Computed values

r2SCAN predicts that one N atom replacing one O atom in a-InGaZnO4 at a reduced density of 5.24 g/cm³ (at an O site originally bonded to Zn at 2.02 Å, Zn at 2.04 Å, In at 2.22 Å, In at 2.23 Å) (remark: a learned potential made the glass; not checked against measurements, and a related check on crystals missed; a single hole may be bound too weakly; one site in one model; includes a lasting rearrangement of the glass) has an effective correlation energy U of -0.12 eV.
r2SCAN+rVV10 predicts that a C atom (bonded to 3 H and N; one of 2 alike) of intact adsorbed SiMe3(NMe2) on dehydrated a-SiO2 surface carrying free OH groups (1.4 per nm²) alongside strained, exposed Si atoms (coverage 0.69 per nm²) (remark: one small patch, and a learned potential made the glass; the surface is metastable, as it has a lower form) has a shortest bond length C-H of 1.08 Å, a longest bond length C-H of 1.09 Å, a bond length C-N of 1.50 Å and a height above the adsorbate-free surface's top heavy atom of 0.9 Å.
DD-PBE0 on HSE06 geometries predicts that the Va_C–B_Si complex in 4H-silicon carbide (4H polytype, charge 0, spin 1/2, on the hexagonal site of C and the quasi-cubic site of Si, about Cs symmetry, nucleus: B with 3 C at 1.63 to 1.64 Å, part of the defect, 3.54 Å from the atom with the most spin) has an isotropic ¹¹B hyperfine coupling a of -0.72 MHz, an axial ¹¹B hyperfine coupling b (A∥ = a + 2b) of 0.50 MHz, a quadrupole coupling eQVzz/h of ¹¹B of 4.02 MHz and a net spin on the atom (in its Voronoi cell) of 0.004 electrons.
PBEsol on r2SCAN geometries predicts that Hf on Al's site at the top of the slip by [001] on (110) in RuAl [Pm-3m] (remark: not checked against measurements; the reference site may not be converged; the straight path's top, though a path that relaxes sideways is lower) has a segregation energy (on the site nearest the fault plane, negative if bound) of 0.270 eV and a segregation energy (on the lowest site near the fault, negative if bound) of -0.007 eV.
r2SCAN predicts that the Ir_Al defect in α-alumina (remark: this charge state isn't settled) has a distance from the Ir atom to its nearest neighbour, O (charge +3) of 1.89 Å, a displacement of the Ir atom from the lattice site (charge +3) of 0.07 Å, a distance from the Ir atom to its nearest neighbour, O (charge +2) of 1.93 Å, a displacement of the Ir atom from the lattice site (charge +2) of 0.06 Å, a distance from the Ir atom to its nearest neighbour, O (charge +1) of 1.98 Å and a displacement of the Ir atom from the lattice site (charge +1) of 0.05 Å.
LDA predicts that Ce-alloyed polar Pca2₁ Hf0.5Zr0.5O2 with Ce on 6.25% of cation sites ((001) film at 0% biaxial strain, one quasi-random Hf15Zr15Ce2O64 cell, uniform polarization reversal with oxygen crossing the cation planes, through Pbcm) (remark: the same calculation in r2SCAN+rVV10 missed its lab check; real films switch at far lower fields) has an intrinsic coercive field from the path's steepest slope (forward) of 17.0 MV/cm and an intrinsic coercive field from the path's steepest slope (backward) of 16.6 MV/cm.
r2SCAN gives interstitial O in a non-crystalline In-Ga-Zn mixed oxide (In:Ga:Zn = 4:1:1 by moles of metal) (at a site where it rests at charge 0 as a peroxide ion, with O bonded to In at 2.16 Å, In at 2.18 Å, and O bonded to Zn at 2.07 Å, In at 2.32 Å, In at 2.40 Å, Fermi level at the conduction band minimum, against ½O2) (remark: a learned potential made the glass; not checked against measurements, and a related check on crystals missed; a single hole may be bound too weakly; one site in one model) a formation energy (charge -1) of 0.02 eV.
r2SCAN+rVV10//rev-vdW-DF2 predicts that the carbon-depositing step CCCCC* → CCCC* + C* on the (211) face of rhodium (remark: not checked against measurements; the slab's lower magnetic state isn't used) has a reaction energy (each species adsorbed separately) of -1.07 eV.
ωB97M-V/SMD//B3LYP-D4 with 12 explicit outer waters predicts that the aqueous equilibrium [B(OH)3] + C6H6O2 ⇌ [B(C6H5O2)(OH)2] + H2O (ligand, in any protonation state: catecholate) (remark: not checked against measurements, and ωB97M-V/SMD's mean absolute error on binding constants is 1.8 log units) has a log10 of the equilibrium constant at 25 °C of -1.9 and a standard Gibbs energy of reaction at 25 °C of 10.8 kJ/mol.
r2SCAN+rVV10//rev-vdW-DF2 gives conversion of the ring species cyclo[CH2CHCHCHCHCHCHCH]* to cyclo[CCHCH2CHCHCHCHCH]* with release of H* onto Cu(111) (remark: the same calculation in rev-vdW-DF2 missed its lab check) an activation barrier from the adsorbed reactant of 1.49 eV.
harmonic transition-state theory on optB88-vdW//rev-vdW-DF2 predicts that splitting of chemisorbed SiHI3 into adsorbed SiI3 and a hydrogen adatom on Si-terminated WSi2(112) with the tetragonal structure (remark: the same calculation in rev-vdW-DF2 missed its lab check on barriers; further bonds break past the saddle) has a log10 of the backward rate constant in s⁻¹ (300 °C, per site at unit coverages) of -1.1 and a log10 of the reaction probability per collision from the gas (300 °C) of 0.0.
HSE06 on r2SCAN geometries predicts that a Ga atom (neighbours O at 1.89, 1.91, 1.92, 1.95 and 1.96 Å; nearest metal Ga at 2.93 Å; 4.8 Å from the defect) at an O vacancy (charge +1; the missing O was bonded to 1 In and 3 Ga; nearest metals Ga at 1.8 Å, Ga at 1.8 Å, Ga at 2.3 Å, In at 2.8 Å and Ga at 3.1 Å) in indium gallium oxide (amorphous, 1 In per 2 Ga) (remark: a learned potential made the glass; this form is never the stable one in HSE06) has a net s spin on the atom (in its PAW sphere) of 0.002 electrons, a net p spin on the atom (in its PAW sphere) of 0.002 electrons and a net d spin on the atom (in its PAW sphere) of 0.001 electrons.